1. Ca$_{2}$AgZn$_{5}$ [P2$_{1}$/m]: r²SCAN+SOC electronic density of states near the Fermi level (within about 0.4 eV) 0.444 states/eV per atom
2. RhCo$_{8}$ [I4/mmm]: SevenNet-0 (machine-learned potential) bulk modulus K 193 GPa
3. (100)-oriented Ti$_{3}$Ru surface [Immm], 9.2 Å thick layer: r²SCAN+SOC calculated band gap E$_{g}$ 0.00 eV
4. Te$_{2}$As$_{2}$Se, 2D form: DFT-r2SCAN a-axis lattice constant 3.960 Å, distance between the outermost atomic planes 6.595 Å
5. EuHg3 [P63/mmc]: DFT-r2SCAN (remark: not the ground state) bulk modulus K 43 GPa
6. V$_{4}$GaC$_{2}$ [Cmcm], Cd$_{Ga}$ defect, site fraction 1/6: DFT (LDA) (remark: doubtful: it includes the strain energy of another functional's geometry) substitution energy 1.93 eV
7. Ag$_{2}$MnCl$_{5}$ [P1]: DFT-HSE06 calculated largest gap near E$_{F}$ 1.629 eV, calculated E$_{LUMO}$ − E$_{HOMO}$ 1.629 eV, largest local magnetic moment (spin contribution) 3.772 μ_B
8. Ti$_{5}$WRu$_{4}$ [P4/mmm], V$_{Ti}^{0}$ defect (site 1 of 3), 40-atom simulation cell, with respect to the elemental phases: DFT-PBEsol defect formation enthalpy ΔH$_{f}$ 4.38 eV
9. CdAt$_{2}$ [P$\bar{3}$m1], 2D form, 3-layer stack: DFT-PBEsol electron affinity 4.25 eV
10. Y2Pd4ZnSi3 [P-4m2], Ag substituting for Zn, 1 in 4: DFT-PBEsol substitution energy 1.04 eV
11. Tl$_{2}$GeSe$_{3}$ [P$\bar{1}$], As$_{Se}$ defect (site 2 of 3), site fraction 1/18: DFT-PBEsol substitution energy 1.59 eV
12. PtAg, (110)-oriented film, parent-cubic {100} orientation, thickness of about 8 Å, with replacement of the outermost silver by copper: BEEF-vdW WF 5.19 eV
13. SrGaAlS$_{4}$ [P4/nbm], Hg$_{Al}$ defect, site fraction 1/4: DFT-r2SCAN substitution energy 4.76 eV
14. InGaSeTe [P6$_{3}$mc], 2D form, 1 ML: rVV10 energy of cleavage 0.32 J/m2
15. (100)-oriented Sc$_{2}$InN$_{3}$ surface [P4/nmm], 9.6 Å thick layer: TASK electron affinity 2.70 eV
16. BaVN3 [Cmcm], (100) surface, 8.5 Å film: MS0 (remark: doubtful: the cells may differ in a second way, such as a distortion that only some of them made, so their differences needn't come from the stated change) WF 3.55 eV